{"formula": "CoCuAl₂", "sg": "P4/mmm, No. 123", "xc": "PET-OMat-S (machine-learned potential)", "volume [Å3/atom]": 12.4}
{"formula": "(112̄0)-oriented AlBNP surface", "sg": "P3m1, No. 156", "case": "t_film = 7.9 Å", "xc": "DFT-PBEsol", "ionization potential [eV]": 5.24}
{"formula": "MgCu2O3", "sg": "Pmmn", "case": "(100) surface, 6.0 Å film", "xc": "DFT-PBEsol", "mean nearest-neighbour distance [Å]": 1.879, "vertical distance between the film's topmost and bottommost nuclei [Å]": 4.170, "minimum interatomic distance [Å]": 1.815}
{"formula": "(010)-oriented α-HGaO₂ surface", "case": "t_film = 7.4 Å", "xc": "DFT (LDA)", "EA [eV]": 4.52}
{"formula": "ordered Sn₀.₂₅Ge₀.₇₅", "sg": "P4̄m2, No. 115", "case": "neutral Ge self-interstitial, Ge-rich limit, 32-atom supercell", "xc": "PET-OMAD-S (machine-learned potential)", "ΔEf [eV]": 2.10}
{"formula": "PbCd4Se5", "sg": "Imm2", "xc": "DFT (LDA)", "formation energy per atom [eV/atom]": -0.46}
{"formula": "(112̄0)-oriented PdTeSe surface", "sg": "P3m1, No. 156", "case": "t_film = 7.8 Å", "xc": "rev-vdW-DF2", "work function Φ [eV]": 4.91}
{"formula": "ScAl₃O₆", "sg": "R3, No. 146", "xc": "MACE-MPA-0 (machine-learned potential)", "C44 [GPa]": 106.0, "largest normal-mode wavenumber at the simulation cell's Brillouin-zone center [cm-1]": 704.1, "ν_VRH": 0.268, "polycrystalline P-wave velocity [km s⁻¹]": 9.528, "shear sound speed (polycrystalline) [km s⁻¹]": 5.368, "elastic Debye temperature θD [K]": 841.1}
{"formula": "Ba₂CaPbO", "sg": "P4/mmm, No. 123", "xc": "SCAN", "remark": "doubtful: it includes the strain energy of another functional's geometry", "energy of mixing ΔE_mix (reference states: Ba₃PbO and Ca₃PbO, both in space group Pm3̄m) [meV/atom]": 76.93}
{"formula": "(110)-oriented zinc-blende gallium phosphide surface", "sg": "F4̄3m, No. 216", "case": "t_film = 5.8 Å", "xc": "HSE06@PBE", "EA [eV]": 4.71, "experimental value": "electron affinity = 3.45 eV (single crystal, (110) face, cleaved surface, approximate preliminary value, photoemission)"}
{"formula": "ordered Sb₂S₁.₅Te₁.₅", "sg": "Cm, No. 8", "xc": "vdW-DF-C09", "calculated band gap Eg [eV]": 0.52}
{"formula": "BST50", "sg": "Cm, No. 8", "xc": "DFT-PBEsol", "cell length a [Å]": 5.578, "unit-cell parameter b [Å]": 5.569, "cell length c [Å]": 7.875}